DFT results

With r2SCAN meta-GGA, we obtain for the (100) surface of Pd6CuZn2 (Fmmm) (4.0 Å film) an avg. NN distance rNN of 2.551 Å, a slab thickness d between the centres of the outermost atoms of 2.113 Å and a minimum interatomic distance of 2.549 Å.
Calculations on La3GaSi (P21/m) with DFT (PBEsol) yield an enthalpy of formation of -0.55 eV atom⁻¹.
Calculations on Al5In3Sb4As4 (Cm) with r2SCAN meta-GGA yield an enthalpy of formation of -0.19 eV atom⁻¹.
Calculations on Cl substituting for O in Ba3NiN2O (P4/mmm) (1 in 4) with HSE06 hybrid DFT (remark: doubtful: the moment doesn't fit the electron count, so bands are partly filled on this k-mesh) yield a computed largest gap near EF of 1.238 eV, a computed gap between the highest occupied and lowest unoccupied levels of 0.000 eV, a net spin magnetisation per cell of 8 Bohr magnetons and a maximum local spin moment of 1.250 Bohr magnetons.